Calculated properties

compound	case	functional	remark	result
isolated slab with 4 metal-atom layers built from bulk ferroelectric Pca21 HfO₂ in the (111) orientation	polar axis along c, 4 H₂O adsorbed on each surface and 1 H⁺ transferred from the positive to the negative surface per 45 Å² cell	r2SCAN+rVV10	not checked against measurements	mean bond length of OH bound to 2 cations (at the polarization's positive face) 2.17 Å; mean Bader charge of OH bound to 2 cations (at the polarization's positive face) -0.69 e; mean bond length of H2O bound to 1 cation (at the polarization's positive face) 2.28 Å; mean Bader charge of H2O bound to 1 cation (at the polarization's positive face) -0.01 e
a free-standing (111) film of 5 cation layers cut from polar orthorhombic (Pca21) ZrO2	polar axis c, with 2 H2O taken up on each face per 46 Å² cell	r2SCAN+rVV10	not checked against measurements; it may have no barrier to the lower form; only metastable	mean bond length of OH bound to 2 cations (at the polarization's positive face) 2.16 Å; mean Bader charge of OH bound to 2 cations (at the polarization's positive face) -0.69 e; mean bond length of OH bound to 3 cations (at the polarization's positive face) 2.32 Å; mean Bader charge of OH bound to 3 cations (at the polarization's positive face) -0.70 e
a free-standing (-111) film of 8 cation layers cut from monoclinic (P21/c) Hf0.5Zr0.5O2	Hf and Zr in alternate planes, with 4 H2O taken up on each face per 44 Å² cell	r2SCAN+rVV10	not checked against measurements; some molecules are loosely bound and turn easily; sensitive to the arrangement of H	mean bond length of OH bound to 2 cations (at the face with the lower vacuum level) 2.17 Å; mean Bader charge of OH bound to 2 cations (at the face with the lower vacuum level) -0.69 e; mean Bader charge of H2O bound to no cations (at the face with the lower vacuum level) -0.01 e; mean bond length of H2O bound to 1 cation (at the face with the lower vacuum level) 2.33 Å; mean Bader charge of H2O bound to 1 cation (at the face with the lower vacuum level) 0.01 e